Computed values

crystal  space group  system  theory  ionization energy [eV]
MnBi2Te4  #166  two-dimensional crystal, 2 layers  vdW-DF-C09  4.65
Al4As3Sb(11-20) surface  #160  6.2 Å film  GGA-PBE  5.13
Y2GeI2  R-3m  sheet, 1 layer  LDA  4.73
HfSSe  #10  two-dimensional crystal, 1 layer  HSE06@PBE  6.27